- PdMnO2 (R-3m): PET-OMat-S (machine-learned potential) (remark: without LO-TO splitting) maximum zone-center phonon frequency (no LO-TO splitting) 539 cm-1
- VNi7 (Fm-3m): DFT (LDA) (remark: doubtful; without LO-TO splitting) maximum zone-center phonon frequency (no LO-TO splitting) 323 cm-1
- NiAuSn8 (C222): PET-OMat-S (machine-learned potential) (remark: without LO-TO splitting) maximum zone-center phonon frequency (no LO-TO splitting) 166 cm-1
- PbBiAsS5 (P-1): SevenNet-0 (machine-learned potential) (remark: without LO-TO splitting) maximum zone-center phonon frequency (no LO-TO splitting) 401 cm-1
- MnFe2Al (P4/mmm): DFT (PBEsol) (remark: without LO-TO splitting) maximum zone-center phonon frequency (no LO-TO splitting) 392 cm-1
- Pb5Si10C (P3m1): MACE-MPA-0 (machine-learned potential) (remark: without LO-TO splitting) maximum zone-center phonon frequency (no LO-TO splitting) 515 cm-1
- TaV2Mo2Si10 (I4/mmm): MACE-MPA-0 (machine-learned potential) (remark: without LO-TO splitting) maximum zone-center phonon frequency (no LO-TO splitting) 393 cm-1
- Ti6CrCo5 (Cmmm): DFT (PBEsol) (remark: without LO-TO splitting) maximum zone-center phonon frequency (no LO-TO splitting) 338 cm-1